According to HSE06-D3(BJ) on r²SCAN+rVV10 geometries, an antiparallel bilayer of MgBr2 on GaSe midway between AbbA BaC and AbbA CbA stacking (sites labeled bottom to top, uppercase for anions and lowercase for cations, strained to the same lattice parameter) (remark: not checked against measurements; sensitive to the layer spacing, which this method didn't relax) has an energy relative to AbbA BaC stacking of 14.60 meV per unit cell.
According to HSE06-D3(BJ) on r²SCAN+rVV10 geometries, a bilayer of HfSSe (Se-Hf-S from the bottom) on GaSe in AbbA CbA stacking (sites lettered from the bottom, anions in capitals, strained to a common lattice) (remark: not checked against measurements; sensitive to the layer spacing, which this method didn't relax) has an energy relative to AbbA BaC stacking of -20.29 meV per unit cell.